| crystal | space group | theory | effective mass of electrons in the (001) plane [m0] | electron mass parallel to the c-axis [m0] |
|---|---|---|---|---|
| NaTl₂Al₃F₁₂ | No. 166 | r2SCAN meta-GGA | 1.2 | 7.5 |